First-principles data

Q: What does optB88-vdW//r²SCAN+rVV10 give for the reaction O-H* + Hf(OtBu)4 → O-Hf(OtBu)3* + tBuOH (Hf(OtBu)4 = tetrakis(tert-butoxo)hafnium) at a full inhibitor layer of butylphosphonic acid (bound by BuPO3H2 + OH* → PC4H10O3* + H2O; 3.4 per nm²) on amorphous SiO2 with 4.1 OH per nm² (1.45 nm² cell) (remark: not checked against measurements; crowded by its periodic images; from a constrained structure, not a true saddle; one patch of a glass that a learned potential made; other bonds change too; the slab has a lower form)?
A: The activation barrier relative to the adsorbed state is 7.11 eV.

Task: estimate the RPBE//r²SCAN+rVV10 result for the reaction SiHCl3(g) → SiHCl2* + Cl* (dissociative adsorption; SiHCl2 goes to the Ge atom and Cl to the Si atom) at neighbouring atoms of two dimers in one row (bare Si and bare Ge) on Si(001)-(2×1):H surface, apart from the reacting sites (2.36 nm² cell) (remark: r2SCAN+rVV10 missed its lab check on barriers).
Answer: E_a from the adsorbed state 0.20 eV, transition state energy with respect to the isolated reactants 0.45 eV, ΔE‡_rev 2.01 eV and maximum uphill energy along the reaction pathway, from any state to any later one 0.45 eV

Q: What does r²SCAN+rVV10 give for the etch step (*Si)SiH2F + HF(g) → *SiH + SiH2F2(g) (HF breaking the last Si-Si back bond) on Si(111), with one H on each top Si atom (1.15 nm² cell) (remark: this method missed its lab check on barriers)?
A: The E_a from the adsorbed state is 1.35 eV, the TS energy relative to separated reactants is 1.05 eV and the reverse activation barrier relative to the adsorbed products is 2.47 eV.

Q: What does ωB97M-V//r²SCAN+rVV10 give for the reaction Si(nPr)Cl3 → SiC3H7Cl2* + Cl* (Si(nPr)Cl3 = trichloro(propyl)silane) on non-crystalline Al2O3 with 7.2 surface OH groups per square nanometer (1.11 nm² cell) (remark: r2SCAN+rVV10 missed its lab check on barriers; includes a surface proton's move; one patch of a glass that a learned potential made; the slab has a lower form)?
A: The activation barrier relative to the adsorbed state is 0.63 eV.

Q: What does HSE06-D3(BJ)//r²SCAN+rVV10 give for the reaction N-H* + HfCl4 → N-HfCl3* + HCl (first ligand exchange) on amorphous Si3N4 with 4.3 NH2 and 4.3 NH per nm² (1.16 nm² cell) (remark: r2SCAN+rVV10 missed its lab check on barriers; a lower path may exist; its edge-sharing tetrahedra may be unusually reactive; one patch of a glass that a learned potential made)?
A: The E_a from the adsorbed state is 1.17 eV, the transition state energy with respect to the isolated reactants is -1.17 eV, the activation energy of the reverse reaction starting from an intermediate is 0.32 eV and the maximum uphill energy along the full pathway through desorption, from any state to any later one is 1.48 eV.

Task: estimate the r²SCAN+rVV10 result for the etch step HBr(g) → Br (on 1 Hf) + H (on 1 O) (HBr splitting its H-Br bond, starting over Hf and O) on hydroxylated m-HfO2(-111) with 2.3 terminal and 2.3 bridging OH/nm² (1.31 nm² cell) (remark: not checked against measurements; no saddle was found; the barrier from the intact adsorbed state is unknown).
Answer: activation barrier from the start of the path 0.00 eV

Q: What does optB88-vdW//r²SCAN+rVV10 give for the reaction MoOF4 → MoF4* + O* at a full inhibitor layer of acetic acid (bound by AcOH → C2H3O2* + ½ H2; 7.4 per nm²) on bare W(110) (1.48 nm² cell) (remark: not checked against measurements; from a constrained structure, not a true saddle; the adsorbed precursor is ionized, so this holds only at about one per cell; the inhibitors move aside, over an unknown barrier)?
A: The activation barrier relative to the adsorbed state is 2.79 eV.

Q: What does HSE06-D3(BJ)//r²SCAN+rVV10 give for the reaction SiH2Cl2(g) → SiH2Cl* + Cl* (dissociative adsorption; SiH2Cl goes to the Sn atom and Cl to the Si atom) at the two atoms of one dimer (bare Si and bare Sn) on Si(001)-(2×1):H surface, apart from the reacting sites (2.36 nm² cell) (remark: r2SCAN+rVV10 missed its lab check on barriers; a barrierless path may exist)?
A: The E_a from the adsorbed state is 0.40 eV, the transition state energy with respect to the isolated reactants is -0.14 eV, the ΔE‡_rev is 1.84 eV and the maximum uphill energy along the reaction pathway, from any state to any later one is 0.40 eV.

Task: estimate the rev-vdW-DF2//r²SCAN+rVV10 result for the ligand transfer F* + TiCl4 → Cl* + TiFCl3, which hands Cl to the added Zr atom (originally bonded to 6 F) on β-ZrF4(100) plus one ZrF4 formula unit (1.54 nm² cell) (remark: r2SCAN+rVV10 missed its lab check on barriers; a higher saddle may lie on the way; a lower path may exist; the saddle may be that of another motion; this method's largest rise lies between other states).
Answer: E_a from the adsorbed state 0.03 eV, TS energy relative to separated reactants -0.59 eV, activation energy of the reverse reaction, measured from an intermediate 0.08 eV and effective activation energy E_a,eff (largest uphill climb from any state to a later one, desorption included) 0.73 eV